First-principles data

a-Si3N4 with NH2 and NH surface densities of 4.3 and 4.3 nm⁻², band of the symmetric N-H stretch of NH2 bonded to Si (3 modes per cell), cell area 1.2 nm² | r2SCAN+rVV10 (remark: such values missed their lab check in r2SCAN+rVV10; one small patch, and a learned potential made the glass) | harmonic wavenumber (intensity-weighted mean): 3483 cm-1 | anharmonic wavenumber (Morse estimate): 3325 cm-1 | harmonic wavenumber with D in place of H: 2520 cm-1
hydroxylated α-cristobalite SiO2(101) (single silanols, 4.9 OH/nm²), band of the O-H stretch of OH bonded to Hf (the lower in wavenumber of 2 such; one mode per cell) at the reacting site after the step Hf-O-H* + SiH3(NiPr2) → Hf-O-SiH3* + HNiPr2 (earlier: HfCl4 binds at O-H and loses Cl as HCl, then H2O replaces the grafted group's Cl with OH, releasing HCl (three times)), cell area 1.6 nm² | rev-vdW-DF2 (remark: such values missed their lab check in r2SCAN+rVV10; the product may have lower forms) | harmonic wavenumber: 3689 cm-1
silicon-I, Pd at a substitutional site paired with interstitial H, charge 0, C1 symmetry, local vibrational mode: the highest of 2, mainly a stretch of Pd-H | RPBE at r2SCAN's lattice | harmonic wavenumber (64-site cell, one k-point): 1565 cm-1
hydroxylated α-Al2O3(0001), with 15.3 bridging OH per nm², band of the O-H stretch of weakly hydrogen-bonded OH bonded to two Al (the lower in wavenumber of 2 such; one mode per cell) at the reacting site after the step O-H* + SiMe2(NMe2)2 → O-SiMe2(NMe2)* + HNMe2, 1.4 nm² cell | r2SCAN+rVV10 (remark: such values missed their lab check in r2SCAN+rVV10; the product may have lower forms) | harmonic wavenumber: 3856 cm-1 | harmonic wavenumber with D in place of H: 2806 cm-1